Simulation summary

Crystal & Symmetry & Case & Method & Result \\
\hline
Ba2FeO3I & P4/nmm & - & r2SCAN+rVV10 & max. atomic moment 3.60 Bohr magnetons; magnetisation μ$_{0M}$ 0.00 T; FM stabilisation energy against the most favourable competing order -197 meV per magnetic atom \\
ordered Cs$_{0.5}$K$_{1.5}$SnCl$_4$ & P1 & - & r2SCAN+rVV10 & calculated density 3.04 g/cm³; cohesive energy of the solid 3.35 eV per atom \\
CaCoSi & P4/nmm & - & r²SCAN & calculated density 3.86 g/cm³; formation energy ΔE$_{cp}$ relative to the most competing phases 8 meV per atom; cohesive energy of the solid 4.30 eV per atom; DOS at E$_F$ 0.43 per eV per atom \\
LaYSe$_3$ & Pnma & - & r2SCAN+rVV10 & ΔH$_f$ -2.3 eV per atom \\
ordered Cd$_{0.125}$Zn$_{0.875}$P$_2$ & Pc & - & r2SCAN+rVV10 & magnetic moment 0.0 Bohr magnetons per atom \\
Ca$_5$Mg$_4$N$_6$ & C2/m & (20$\bar{1}$) facet & r²SCAN & surface energy σ 1.0 J/m2 \\
Rb$_2$AgSbO$_4$ & P4/mmm & - & HSE06 & calculated band gap 1.3 eV \\
calcium nitride (Ca$_3$N$_2$) & C2/m & - & r²SCAN & bulk modulus K 59 GPa \\